{"compound": "orthorhombic MgTiPd₂", "space_group": "No. 65", "method": "PBEsol", "D(E) averaged from about 0.4 eV below to about 0.4 eV above E_F [states/eV per atom]": 0.765, "modulus of rigidity (Hill average) [GPa]": 45.57, "isotropic Young's modulus in the Voigt–Reuss–Hill (VRH) scheme [GPa]": 121.7, "polycrystalline Poisson's ratio ν (Hill average)": 0.335, "longitudinal sound speed in the polycrystalline material [km s⁻¹]": 4.875, "shear sound speed (polycrystalline) [km s⁻¹]": 2.430}
{"compound": "PtIn2", "space_group": "Fm-3m", "method": "r2SCAN", "D(E) averaged from about 0.4 eV below to about 0.4 eV above E_F [states/eV per atom]": 0.364}
{"compound": "triclinic MgBi₂F₁₂", "space_group": "No. 2", "system": "free-standing 2D crystal, 2 layers", "method": "r²SCAN+D4", "conduction band minimum below the vacuum level [eV]": 7.62}
{"compound": "monoclinic Ra₂BiSb₃O₁₂", "space_group": "No. 5", "method": "r2SCAN", "ΔH_f [eV atom⁻¹]": -1.96}
{"compound": "tetragonal InMn₂Rh₃", "space_group": "No. 123", "method": "optB88-vdW", "net magnetic moment μ [μ_B/atom]": 1.40}
{"compound": "orthorhombic Sc₅BiTe₄", "space_group": "No. 71", "system": "neutral missing scandium atom (v_Sc) (site 3 of 3), 30-atom cell, from the pure elements", "method": "r2SCAN", "energy of formation [eV]": -0.18}
{"compound": "monoclinic Ti₂V₃Mo₂", "space_group": "No. 12", "method": "r2SCAN", "computed bandgap [eV]": 0.00}
{"compound": "tetragonal Ta₄AlGe", "space_group": "No. 97", "system": "neutral missing tantalum atom (v_Ta), 24-atom cell, from the pure elements", "method": "vdW-DF2", "remark": "doubtful: it includes the strain energy of another functional's geometry", "energy of formation [eV]": 1.55}
{"compound": "tetragonal PtNi₈", "space_group": "No. 139", "method": "PBEsol", "mean atomic volume [A^3/atom]": 11.0}
{"compound": "Mo3VSe7Te", "space_group": "Cm", "system": "sheet, 1 layer", "method": "LDA", "D(E) averaged from about 0.2 eV below to about 0.2 eV above E_F [states/eV per atom]": 0.530}
{"compound": "Pt2CuIn", "space_group": "I4/mmm", "system": "(100) surface, 6.0 Å film", "method": "PBEsol", "computed bandgap [eV]": 0.00}
{"compound": "tetragonal Pt₂Sn", "space_group": "No. 139", "system": "palladium at the platinum position (Pd_Pt), 1 in 16", "method": "r²SCAN+SOC", "D(E) averaged from about 0.4 eV below to about 0.4 eV above E_F [states/eV per atom]": 0.350}